Simulation summary

DFT (r2SCAN) gives a CoNi₂Al₂(10-11) slab in R-3m, #166 (9.1 Å film) (remark: doubtful: the cells may differ in a second way, such as a distortion that only some of them made, so their differences needn't come from the stated change) a specific surface energy of 1.83 J/m2.

r2SCAN+D4 predicts that an ordered Cd₀.₂Hg₀.₂Zn₀.₆Te(11-20) slab in R3m, #160 (8.8 Å film) has a specific surface energy of 0.31 J/m2.

SG4 predicts that a dithallium tritelluride(010) slab in C2/c, #15 (12.9 Å film) (remark: doubtful: it includes the strain energy of another functional's geometry) has a specific surface energy of 0.22 J/m2.

DFT (r2SCAN) gives a SnTe₃(110) slab in P4/mmm, #123 (18.9 Å film) (remark: doubtful) a specific surface energy of 0.13 J/m2.

optB88-vdW gives a TiTaNbMo₆(110) slab in Fmm2, #42 (8.6 Å film) (remark: doubtful: it includes the strain energy of another functional's geometry) a specific surface energy of 3.03 J/m2.

DFT (PBEsol) predicts that the (110) surface of Al2NP in Pmc21 (6.0 Å film) has a specific surface energy of 0.96 J/m2.

r2SCAN+rVV10 predicts that a V₆Mo₂Mn(010) slab in C2/m, #12 (4.3 Å film) has a specific surface energy of 3.19 J/m2.

DFT (LDA) predicts that an YCo₂Ge₂(100) slab in P4/nmm, #129 (6.0 Å film) (remark: doubtful: it includes the strain energy of another functional's geometry) has a specific surface energy of 1.79 J/m2.

DFT (r2SCAN) gives a Li₂TlCl₃(010) slab in Immm, #71 (12.8 Å film) a specific surface energy of 0.16 J/m2.

DFT (PBEsol) gives an ordered GeS₀.₅Te₀.₅(110) slab in P2₁/m, #11 (6.6 Å film) a specific surface energy of 0.30 J/m2.

HSE12s gives the (100) surface of Pt7Ag5 in P2/m (17.8 Å film) (remark: doubtful: it includes the strain energy of another functional's geometry) a specific surface energy of 1.50 J/m2.

PET-OMat-S (machine-learned potential) predicts that a Sr₂Cu(101) slab in I4/mcm, #140 (10.3 Å film) (remark: doubtful: the cells may differ in a second way, such as a distortion that only some of them made, so their differences needn't come from the stated change) has a specific surface energy of 0.29 J/m2.

r2SCAN+rVV10 predicts that a CsTlTeSe₂(010) slab in C2/m, #12 (10.7 Å film) has a specific surface energy of 0.25 J/m2.

r2SCAN+SOC gives a MgCdZnTe₃(010) slab in Cm, #8 (4.5 Å film) (remark: doubtful: it includes the strain energy of another functional's geometry) a specific surface energy of 0.26 J/m2.

DFT (PBEsol) gives a Rb₄Hg₂O(110) slab in C2/m, #12 (12.4 Å film) a specific surface energy of 0.15 J/m2.

MACE-MPA-0 (machine-learned potential) predicts that a MgFe₄Rh₅(110) slab in P4/mmm, #123 (4.2 Å film) has a specific surface energy of 1.72 J/m2.